Calculated properties

r2SCAN+rVV10 predicts that the reaction Hf(NMe2)4 → C8H23HfN4* + H* (by C-H scission; Hf(NMe2)4 = tetrakis(dimethylamido)hafnium) at a full inhibitor layer of pentanenitrile (bound by BuCN → C5H8N* + ½ H2; 2.7 per nm²) on W(110) (clean surface) (slab cell with a surface area of 1.48 nm²) has a Bader charge of the reacting W atom at the transition state of 0.47 e, a Bader charge of the reacting C atom at the transition state of 0.49 e and a Bader charge of the reacting H atom at the transition state of -0.31 e.
transition-state theory on ωB97M-V//r2SCAN+rVV10 predicts that the reaction NH2* + HexSH → C6H13S* + NH3 (HexSH = hexanethiol) on amorphous Si3N4 with surface densities of 4.3 NH2 and 4.3 NH per nm² (at a gas pressure of 10 Pa, in a 1.16 nm² simulation cell) (remark: r2SCAN+rVV10 missed its lab check on sticking probabilities; its edge-sharing tetrahedra may be unusually reactive; one patch of a glass that a learned potential made; the slab has a lower form) has a log10 of the reverse rate constant in s⁻¹ (250 °C) of 0.8.
HSE06-D3(BJ)//r2SCAN+rVV10 predicts that bis(ethylcyclopentadienyl)ruthenium adsorbed on a full inhibitor layer of phenol (bound by phenol + OH* → C6H5O* + H2O; 4.1 per nm²), less one molecule per cell, on a-SiO2 slab with 4.1 surface OH per nm² (slab cell with a surface area of 1.45 nm²) (remark: not checked against measurements; one patch of a glass that a learned potential made; the slab has a lower form) has a molecular adsorption energy (negative if bound) of -0.94 eV.
transition-state theory on ωB97M-V//r2SCAN+rVV10 predicts that the reaction O-H* + ZnEt2 → O-ZnEt* + C2H6 (ZnEt2 = diethylzinc) at a full inhibitor layer of aniline (bound by aniline + OH* → C6H6N* + H2O; 4.2 per nm²), less one molecule per cell, on a-HfO2 slab with 6.7 surface OH per nm² (at a gas pressure of 10 Pa, in a 1.19 nm² simulation cell) (remark: not checked against measurements; one patch of a glass that a learned potential made; with estimated vibrations) has a Arrhenius activation energy of the reaction from the adsorbed state (250 °C) of 0.59 eV, a log10 of the rate constant of the reaction from the adsorbed state in s⁻¹ (250 °C) of 6.0, a log10 of the reverse rate constant in s⁻¹ (250 °C) of -2.7 and a log10 of the reaction probability per collision (250 °C) of -3.5.
optB88-vdW//r2SCAN+rVV10 gives the reaction MoO2(acac)2 → MoO2(acac)* + acac* (opening one of the surface's Si-Si bonds; MoO2(acac)2 = bis(acetylacetonato)dioxomolybdenum) on Si(100) (2×1) reconstructed surface with every dimer atom capped by one H (slab cell with a surface area of 2.36 nm²) (remark: not checked against measurements) a reaction energy (from the separated reactants to the adsorbed products) of -0.45 eV.
rev-vdW-DF2//r2SCAN+rVV10 predicts that the reaction Ru(acac)2(CO)2 → C12H13O6Ru* + H* (by C-H scission, with the H going to the surface's N; Ru(acac)2(CO)2 = bis(acetylacetonato)dicarbonylruthenium) at a full inhibitor layer of aniline (bound by aniline → C6H6N* + ½ H2; 4.5 per nm²), less one molecule per cell, on clean (100) surface of TiN (slab cell with a surface area of 1.78 nm²) (remark: not checked against measurements) has a reaction energy (from the separated reactants to the adsorbed products) of 1.30 eV.
transition-state theory on r2SCAN+rVV10 gives HfCl4 adsorbed on a full inhibitor layer of octylphosphonic acid (bound by OctPO3H2 → PC8H18O3* + ½ H2; 5.7 per nm²) on Ru(0001) (clean surface) (at a gas pressure of 10 Pa, in a 1.57 nm² simulation cell) (remark: not checked against measurements; with estimated vibrations) a log10 of the equilibrium fractional coverage by the intact molecule, ignoring reactions (250 °C) of -9.4.
rev-vdW-DF2//r2SCAN+rVV10 gives the reaction [C5H5N]* + Ru(tmm)(CO)3 → [C5H5N]Ru(tmm)(CO)2* + CO (Ru(tmm)(CO)3 = tricarbonyl(trimethylenemethane)ruthenium) at a full inhibitor layer of pyridine (bound by pyridine → C5H4N* + H*; 2.0 per nm²), less one molecule per cell, on amorphous MoO3, OH coverage 4.1 nm⁻² (native MoOx model) (slab cell with a surface area of 1.46 nm²) (remark: not checked against measurements; one patch of a glass that a learned potential made) a reaction energy (from the separated reactants to the adsorbed products) of 1.36 eV.
transition-state theory on optB88-vdW//r2SCAN+rVV10 gives the reaction Hf(NMe2)4 → C8H23HfN4* + H* (by C-H scission, on the surface's metal atoms; Hf(NMe2)4 = tetrakis(dimethylamido)hafnium) at a full inhibitor layer of aniline (bound by aniline → C6H6N* + ½ H2; 3.9 per nm²) on (110)-oriented Mo with a (2×1) superstructure of O in threefold hollows (one O per two surface Mo atoms) (at a gas pressure of 10 Pa, in a 1.82 nm² simulation cell) (remark: not checked against measurements; the inhibitors move aside, over an unknown barrier; with estimated vibrations) a Arrhenius activation energy of the reaction from the adsorbed state (250 °C) of 1.59 eV, a log10 of the rate constant of the reaction from the adsorbed state in s⁻¹ (250 °C) of -7.5 and a log10 of the reaction probability per collision (250 °C) of -18.3.
r2SCAN+rVV10 predicts that the reaction Ta(NMe2)5 → Ta(NMe2)4* + NMe2* (Ta(NMe2)5 = pentakis(dimethylamido)tantalum) at a full inhibitor layer of bis(dimethylamino)dimethylsilane (bound by SiMe2(NMe2)2 → SiC4H12N* + C2H6N*; 1.3 per nm²), less one molecule per cell, on bare cubic TaN(100), distorted (1.54 nm² cell) (remark: not checked against measurements; from a constrained structure, not a true saddle; its electronic state is in doubt; the ideal slab's distortion is peculiar to this cell) has a transition-state energy (relative to the separated reactants) of -2.16 eV and a shift of the transition-state energy by the inhibitor (inhibited less uninhibited surface, each at its best site) of 0.57 eV.
transition-state theory on rev-vdW-DF2//r2SCAN+rVV10 gives the reaction Ru(EtCp)(NC4H4) → C11H12NRu* + H* (by C-H scission; Ru(EtCp)(NC4H4) = (ethylcyclopentadienyl)(pyrrolyl)ruthenium) at a full inhibitor layer of butanethiol (bound by BuSH → C4H9S* + ½ H2; 6.1 per nm²) on Cu(111) (clean surface) (at a gas pressure of 10 Pa, in a 1.48 nm² simulation cell) (remark: not checked against measurements; a surface atom is drawn up, over an unknown barrier; from a constrained structure, not a true saddle; the final products' energy is unknown; with estimated vibrations) a log10 of the net rate per site in s⁻¹, ignoring competing reactions (150 °C) of -50.5, a log10 of the net rate per site in s⁻¹, ignoring competing reactions (250 °C) of -41.0 and a log10 of the net rate per site in s⁻¹, ignoring competing reactions (350 °C) of -34.4.
transition-state theory on HSE06-D3(BJ)//r2SCAN+rVV10 predicts that (benzene)(1,3-cyclohexadiene)ruthenium adsorbed on m-ZrO2(-111) hydroxylated with 4.5 bridging OH nm⁻² (slab cell with a surface area of 1.33 nm²) (remark: not checked against measurements) has a Arrhenius activation energy of molecular desorption (250 °C) of 1.08 eV, a log10 of the rate constant of molecular desorption in s⁻¹ (150 °C) of 5.2, a log10 of the rate constant of molecular desorption in s⁻¹ (250 °C) of 7.7, a log10 of the rate constant of molecular desorption in s⁻¹ (350 °C) of 9.3 and a log10 of the rate constant of molecular desorption in s⁻¹ (450 °C) of 10.5.
transition-state theory on r2SCAN+rVV10 gives bis(ethylcyclopentadienyl)ruthenium adsorbed on a full inhibitor layer of butanethiol (bound by BuSH + OH* → C4H9S* + H2O; 3.8 per nm²), less one molecule per cell, on OH-terminated disordered RuO2 layer on Ru(0001) at 3.8 OH/nm², modelling native ruthenium oxide (slab cell with a surface area of 1.57 nm²) (remark: not checked against measurements; its electronic state is in doubt; one patch of a glass that a learned potential made; the reference layer relaxed to a lower form; with estimated vibrations) a Arrhenius activation energy of molecular desorption (250 °C) of 0.80 eV, a log10 of the prefactor of molecular desorption in s⁻¹ (250 °C) of 18.2, a log10 of the rate constant of molecular desorption in s⁻¹ (150 °C) of 8.7, a log10 of the rate constant of molecular desorption in s⁻¹ (250 °C) of 10.5 and a log10 of the rate constant of molecular desorption in s⁻¹ (350 °C) of 11.8.
r2SCAN+rVV10 predicts that the reaction O-[C3H9Si]* + TiCl4 → O-TiCl3* + [C3H9Si]Cl at a full inhibitor layer of (dimethylamino)trimethylsilane (bound by SiMe3(NMe2) + H* → SiC3H9* + C2H7N; 3.4 per nm²), less one molecule per cell, on a-TiO2 slab with 4.1 surface OH per nm² (slab cell with a surface area of 1.46 nm²) (remark: one patch of a glass that a learned potential made) has a reacting Si-Cl distance at the transition state of 2.34 Å, a reacting Ti-O distance at the transition state of 1.86 Å, a reacting Si-O distance at the transition state of 2.11 Å and a reacting Ti-Cl distance at the transition state of 2.43 Å.
transition-state theory on ωB97M-V//r2SCAN+rVV10 gives tricarbonyl(trimethylenemethane)ruthenium adsorbed on a full inhibitor layer of (dimethylamino)trimethylsilane (bound by SiMe3(NMe2) + H* → SiC3H9* + C2H7N; 2.8 per nm²), less one molecule per cell, on OH-terminated wurtzite ZnO(0001) with a bridging hydroxyl density of 5.6 nm⁻² (at a gas pressure of 10 Pa, in a 1.44 nm² simulation cell) (remark: not checked against measurements; the polar slab has an unscreened field; with estimated vibrations) a log10 of the equilibrium fractional coverage by the intact molecule, ignoring reactions (250 °C) of -5.8.
transition-state theory on optB88-vdW//r2SCAN+rVV10 predicts that bis(ethylcyclopentadienyl)ruthenium adsorbed on a full inhibitor layer of (dimethylamino)trimethylsilane (bound by SiMe3(NMe2) → SiMe3(NMe2)*; 0.9 per nm²) on a-Al2O3 with 7.2 F/nm² (slab cell with a surface area of 1.11 nm²) (remark: not checked against measurements; crowded by its periodic images; one patch of a glass that a learned potential made; the slab has a lower form; with estimated vibrations) has a Arrhenius activation energy of molecular desorption (250 °C) of 1.31 eV, a log10 of the rate constant of molecular desorption in s⁻¹ (150 °C) of 2.6, a log10 of the rate constant of molecular desorption in s⁻¹ (250 °C) of 5.6 and a log10 of the rate constant of molecular desorption in s⁻¹ (350 °C) of 7.6.